With r²SCAN, we obtain for Ca₃CuNi₈ (space group R3̄m) an electrons per atom (filled shells, Ni 3d) of 8.9, a band centre from the Fermi level (filled shells, Ni 3d) of -1.81 eV, an electrons per atom (filled shells, Cu 3d) of 9.8 and a band centre from the Fermi level (filled shells, Cu 3d) of -3.22 eV.